Calculations on Pd1 Pt1 Y2 (space group P4/mmm) with r2SCAN yield a CIELAB lightness L* of 74, an a* of 0.00, a CIE 1976 b* coordinate of 13 and a C* (CIELAB color) of 13.
Calculations on Au1 Ni1 Pt2 (space group P4/mmm) with r2SCAN yield an absolute local spin moment on Ni including SOC of 1.07 μB, an absolute local spin moment on Pt including SOC of 0.29 μB and a total spin moment (SOC included) of 1.58 μB per formula unit.
With HSE06, we obtain for K4 S8 U3 Zr1 (space group R3̄m) a calculated E_gap of 0.00 eV.
Calculations on Cl2 Fe5 O18 Te6 (space group P1) with r²SCAN+U+rVV10 yield a number of electrons in occupied 3p states per Cl atom of 5.6, a centroid of the occupied Cl 3p PDOS (E_VBM = 0) of -2.69 eV, a number of electrons in occupied 2p states per O atom of 5.1 and a centroid of the occupied O 2p PDOS (E_VBM = 0) of -4.29 eV.
Calculations on In4 Sb3 Se1 (space group I4̄2m) with r²SCAN+rVV10 yield a CIELAB lightness L* of 67, an a* of -2, a CIE 1976 b* coordinate of -4 and a C* (CIELAB color) of 4.
Calculations on Ag1 Ba2 Ge2 Si1 (space group Fmmm) with r2SCAN yield a real part of the dielectric constant at a wavelength of 633 nm of 8.2 and an imaginary permittivity ε″ at 633 nm of 15.
Calculations on C₂₄H₂₆N₂O₂Si₂ (space group P1̄) with r²SCAN+rVV10 yield a minimum H–C interatomic distance of 1.08 Å, a shortest C–C distance of 1.22 Å, a minimum N–C interatomic distance of 1.30 Å, a minimum C–O interatomic distance of 1.36 Å and a minimum Si–C interatomic distance of 1.85 Å.
Calculations on Hf4AlAsN2 (space group P-6m2) with r2SCAN yield a real part of the dielectric constant at a wavelength of 633 nm of 3.3 and an imaginary permittivity ε″ at 633 nm of 20.
Calculations on Ni2 Pd1 Te6 (space group P3̄1m) with r²SCAN+rVV10 yield a mean imaginary part of the interband dielectric function from 800 to 2500 nm of 49.
Calculations on Hf1 Si1 Y1 (space group P4/nmm) with r2SCAN yield an average on-site plus induced spin moment μs per Y of 0.18 μB and an average on-site plus induced spin moment μs per Hf of 0.22 μB.
Calculations on C₄H₈Br₄STe (space group P1̄) with r²SCAN + SOC yield a valence-band spin splitting of 0.00 meV, a VB spin-splitting coefficient α of 0.00 eV Å, a spin-orbit-induced spin splitting in the conduction band of 0.00 meV and a conduction band spin splitting parameter αc of 0.00 eV Å.
With r²SCAN+rVV10, we obtain for Cl6 Gd1 Rh1 (space group C2) a net magnetization of 0.88 μB per atom.
With r2SCAN, we obtain for Cd2 F8 Mg1 Sr1 (space group P2/m) a minimum Mg–F interatomic distance of 2.00 Å, a minimum Cd–F interatomic distance of 2.20 Å and a minimum Sr–F interatomic distance of 2.36 Å.
Calculations on Hg1 Np3 Rb2 S8 (space group R3m) with r²SCAN+rVV10 shifted to the HSE06 gap yield a n⊥c (λ = 589 nm) of 2.50 and a refractive index for 589 nm light polarised parallel to the c-axis of 2.07.
Calculations on Na14Al4O13 (space group P21/c) with r2SCAN yield a formation energy from the elements of -2.16 eV/atom.
With r2SCAN, we obtain for Co1 Ge1 (space group Pnma) an average volume of cobalt atoms by Bader partitioning of 11.7 Å³ and an average volume of germanium atoms by Bader partitioning of 14.4 Å³.
With r²SCAN+U, we obtain for Ca2 Co1 O7 Si2 (space group P4̄2₁m) a basal-plane hole effective mass of 16 mₑ.
Calculations on Al1 Ni2 Sc6 (space group Immm) with r2SCAN yield a net magnetization of 0.00 μB per atom.
With r2SCAN, we obtain for Ag2 Sn1 (space group C2/m) an average net Bader charge per Ag atom of -0.10 e and an average net Bader charge per Sn atom of 0.20 e.
With HSE06, we obtain for F8 Hg2 K1 Y1 (space group Pmmm) a calculated E_gap of 4.13 eV.
With r2SCAN, we obtain for Ni2 Sb2 Sc1 Y1 (space group Pm) a bulk/shear modulus ratio of 1.56, a vl of 5.30 km s⁻¹, a vt of 3.12 km s⁻¹, an average sound velocity of 3.46 km s⁻¹, a θD of 379 K and an amorphous limit of the lattice thermal conductivity of 0.87 W/mK.
Calculations on TaV4Mo5 (space group P4/mmm) with r2SCAN yield a bare intraband plasma frequency ħω_p of 7.44 eV, a minimum Drude plasma frequency over polarization directions of 6.95 eV, a lowest volume plasmon energy Ep of 11.12 eV, a localized surface plasmon resonance quality factor −ε1/ε2 at 633 nm of 0.03, a solar absorptance αs (opaque) of 33 % and a VLT (10 nm film) of 15 %.
Calculations on In1 Pd2 Pr2 (space group P4/mbm) with r2SCAN yield a formation energy from the elements of -0.85 eV/atom.
With r2SCAN, we obtain for Si1 Sn1 V6 (space group Pm3̄) a magnetic ordering (Curie) temperature of 7.8 K, a magnetic transition temperature (MFA) of 17 K, a Curie–Weiss θ of 17 K and an energy span of the magnon dispersion of 85 meV.
Calculations on HfTi2Ni2Pd2As4 (space group Pm) with r2SCAN yield an average volume of hafnium atoms by Bader partitioning of 13.7 Å³, an average volume of titanium atoms by Bader partitioning of 10.4 Å³, an average volume of nickel atoms by Bader partitioning of 12.5 Å³, an average volume of palladium atoms by Bader partitioning of 18.0 Å³ and an average volume of arsenic atoms by Bader partitioning of 20.4 Å³.
With r2SCAN, we obtain for In3Ga5O12 (space group Ia-3d) a bulk/shear modulus ratio of 2.27, a vl of 6.36 km s⁻¹, a vt of 3.35 km s⁻¹, an average sound velocity of 3.75 km s⁻¹, a θD of 500 K and an amorphous limit of the lattice thermal conductivity of 1.5 W/mK.
With r2SCAN, we obtain for Ga1 Hf9 In2 (space group P4/mmm) a calculated Eg (with SOC) of 0.00 eV.
Calculations on Ag4 Al4 Mg3 (space group Immm) with r2SCAN yield a partial DOS of Ag 4d states at EF per eV and Ag atom of 0.037 and a partial DOS of Al 3p states at EF per eV and Al atom of 0.38.
Calculations on As12 Rh4 Sr1 (space group Im3̄) with r2SCAN yield a highest As NQR frequency of 44.9 MHz.
With r²SCAN+rVV10, we obtain for Ce2 K3 S6 Zr1 (space group C2/m) an atomic volume of 26.1 Å3/atom.
With r2SCAN, we obtain for B2 P1 Ru5 Ta2 (space group P4/mbm) a N(EF) of 0.23 per eV per atom.
Calculations on Ca1 F6 Mg1 Mn1 (space group P3̄1c) with r²SCAN+U yield an average volume of calcium atoms by Bader partitioning of 11.7 Å³, an average volume of magnesium atoms by Bader partitioning of 4.5 Å³, an average volume of manganese atoms by Bader partitioning of 10.4 Å³ and an average volume of fluorine atoms by Bader partitioning of 14.7 Å³.